{"compound": "F on N's site with added H near the interface of Al2O3 on GaN(0001)", "system": "4.7 Å into the GaN from interface 1, the Ga face, (0001), of GaN against Al2O3", "method": "HISS", "remark": "one site in one model; not checked against measurements", "defect passivation energy with a reservoir of H2 molecules and a mid-gap Fermi level in GaN (negative for an exothermic reaction) [eV]": 0.69}